When Hf2MoSi6 (space group #21) is calculated with PBEsol+DMFT, the highest long-lived on-site d-electron moment in the paramagnetic (PM) phase is 0.070 Bohr magnetons, the largest unscreened (instantaneous) d-shell local moment is 1.723 Bohr magnetons and the quasiparticle mass enhancement is 1.028. When CsNaMoCl6 (space group P312) (-1.2% biaxial strain in the (0001) plane) is calculated with PBEsol+DMFT, the highest long-lived on-site d-electron moment in the paramagnetic (PM) phase is 1.873 Bohr magnetons and the largest unscreened (instantaneous) d-shell local moment is 2.264 Bohr magnetons. We ran PBEsol+DMFT on B2 NiMn (space group Pm-3m) and found that its highest long-lived on-site d-electron moment in the paramagnetic (PM) phase is 3.641 Bohr magnetons and its largest unscreened (instantaneous) d-shell local moment is 3.772 Bohr magnetons. We ran PBEsol+DMFT on rock-salt TiN (space group #225) (-2.4% equibiaxial strain in (111)) and found that its highest long-lived on-site d-electron moment in the paramagnetic (PM) phase is 0.048 Bohr magnetons, its largest unscreened (instantaneous) d-shell local moment is 1.427 Bohr magnetons and its quasiparticle mass enhancement is 1.170. When CaCoMnGe2 (space group I-4m2) (+1.5% biaxial strain in the (001) plane) is calculated with PBEsol+DMFT, the highest long-lived on-site d-electron moment in the paramagnetic (PM) phase is 2.257 Bohr magnetons and the largest unscreened (instantaneous) d-shell local moment is 2.798 Bohr magnetons. When 3R-MoSe2 (space group R3m) is calculated with PBEsol+DMFT, the highest long-lived on-site d-electron moment in the paramagnetic (PM) phase is 0.000 Bohr magnetons and the largest unscreened (instantaneous) d-shell local moment is 1.757 Bohr magnetons. When La2PdSi (space group #38) (lattice fixed to that of La2CuSi) is calculated with PBEsol+DMFT, the highest long-lived on-site d-electron moment in the paramagnetic (PM) phase is 0.021 Bohr magnetons, the largest unscreened (instantaneous) d-shell local moment is 0.766 Bohr magnetons and the quasiparticle mass enhancement is 1.003. We ran PBEsol+DMFT on TiSn2S6 (space group #162) and found that its highest long-lived on-site d-electron moment in the paramagnetic (PM) phase is 0.020 Bohr magnetons and its largest unscreened (instantaneous) d-shell local moment is 1.384 Bohr magnetons. We ran PBEsol+DMFT on Nb3V3C5N (space group #123) and found that its highest long-lived on-site d-electron moment in the paramagnetic (PM) phase is 1.026 Bohr magnetons, its largest unscreened (instantaneous) d-shell local moment is 2.001 Bohr magnetons and its quasiparticle mass enhancement is 1.604. We ran PBEsol+DMFT on DyRu2P2 (space group #139) and found that its highest long-lived on-site d-electron moment in the paramagnetic (PM) phase is 0.000 Bohr magnetons, its largest unscreened (instantaneous) d-shell local moment is 1.438 Bohr magnetons and its quasiparticle mass enhancement is 1.071. We ran PBEsol+DMFT on Nb2SnS6 (space group #164) and found that its highest long-lived on-site d-electron moment in the paramagnetic (PM) phase is 0.194 Bohr magnetons, its largest unscreened (instantaneous) d-shell local moment is 1.680 Bohr magnetons and its quasiparticle mass enhancement is 1.156. When Hf2MoN (space group #71) is calculated with PBEsol+DMFT, the highest long-lived on-site d-electron moment in the paramagnetic (PM) phase is 0.193 Bohr magnetons, the largest unscreened (instantaneous) d-shell local moment is 1.783 Bohr magnetons and the quasiparticle mass enhancement is 1.110. We ran PBEsol+DMFT on L12 VPd3 (+2.25% [111] uniaxial strain, lateral dimensions fixed) (remark: not the ground state) and found that its highest long-lived on-site d-electron moment in the paramagnetic (PM) phase is 1.794 Bohr magnetons, its largest unscreened (instantaneous) d-shell local moment is 2.481 Bohr magnetons and its quasiparticle mass enhancement is 2.658. We ran PBEsol+DMFT on Ti2WB6 (space group R-3m) and found that its highest long-lived on-site d-electron moment in the paramagnetic (PM) phase is 0.076 Bohr magnetons, its largest unscreened (instantaneous) d-shell local moment is 1.555 Bohr magnetons and its quasiparticle mass enhancement is 1.064. We ran PBEsol+DMFT on MoN2 (space group #187) and found that its highest long-lived on-site d-electron moment in the paramagnetic (PM) phase is 0.031 Bohr magnetons and its largest unscreened (instantaneous) d-shell local moment is 1.664 Bohr magnetons. When PtCoZnGa (space group #216) is calculated with PBEsol+DMFT (remark: not the ground state), the highest long-lived on-site d-electron moment in the paramagnetic (PM) phase is 0.551 Bohr magnetons, the largest unscreened (instantaneous) d-shell local moment is 1.444 Bohr magnetons and the quasiparticle mass enhancement is 1.996. When Ti3W3Ge2Si (space group #189) is calculated with PBEsol+DMFT, the highest long-lived on-site d-electron moment in the paramagnetic (PM) phase is 0.113 Bohr magnetons, the largest unscreened (instantaneous) d-shell local moment is 1.585 Bohr magnetons and the quasiparticle mass enhancement is 1.055. We ran PBEsol+DMFT on Ti4CuAg (space group #123) and found that its highest long-lived on-site d-electron moment in the paramagnetic (PM) phase is 0.107 Bohr magnetons, its largest unscreened (instantaneous) d-shell local moment is 1.684 Bohr magnetons and its quasiparticle mass enhancement is 1.156. When Mo2AlC (space group #166) (lattice fixed to that of Ti2AlC) is calculated with PBEsol+DMFT, the highest long-lived on-site d-electron moment in the paramagnetic (PM) phase is 0.190 Bohr magnetons, the largest unscreened (instantaneous) d-shell local moment is 1.754 Bohr magnetons and the quasiparticle mass enhancement is 1.125. When SrCo2Ge2 (space group #139) is calculated with PBEsol+DMFT, the highest long-lived on-site d-electron moment in the paramagnetic (PM) phase is 0.141 Bohr magnetons, the largest unscreened (instantaneous) d-shell local moment is 1.398 Bohr magnetons and the quasiparticle mass enhancement is 1.285. When Sr2MnZnO2Se2 (space group #8) is calculated with PBEsol+DMFT, the highest long-lived on-site d-electron moment in the paramagnetic (PM) phase is 4.775 Bohr magnetons and the largest unscreened (instantaneous) d-shell local moment is 4.799 Bohr magnetons. We ran PBEsol+DMFT on Ni2Al (space group I4/mmm) (on the lattice of Pt2Al) and found that its highest long-lived on-site d-electron moment in the paramagnetic (PM) phase is 0.155 Bohr magnetons, its largest unscreened (instantaneous) d-shell local moment is 1.016 Bohr magnetons and its quasiparticle mass enhancement is 1.785. We ran PBEsol+DMFT on Co3Ag2Cu3 (space group #156) and found that its highest long-lived on-site d-electron moment in the paramagnetic (PM) phase is 1.259 Bohr magnetons, its largest unscreened (instantaneous) d-shell local moment is 1.762 Bohr magnetons and its quasiparticle mass enhancement is 2.949. When Ti4InN2S (space group #187) is calculated with PBEsol+DMFT, the highest long-lived on-site d-electron moment in the paramagnetic (PM) phase is 0.122 Bohr magnetons, the largest unscreened (instantaneous) d-shell local moment is 1.554 Bohr magnetons and the quasiparticle mass enhancement is 1.204.